free-standing (211) slab of antipolar orthorhombic (Pbca) HfO2 with 5 cation layers, hkl in the 10.0 × 5.2 × 5.0 Å cell setting, 4 H2O/89 Å² adsorbed on each face
functional: r2SCAN+rVV10
remark: not checked against measurements
surface stress along the 7.25 Å cell edge (tensile positive): 2.05 N/m
surface stress ⊥ 7.25 Å cell edge (+ tensile, − compressive): 2.42 N/m
magnitude of the shear component of the surface stress along the 7.25 Å axis: 0.20 N/m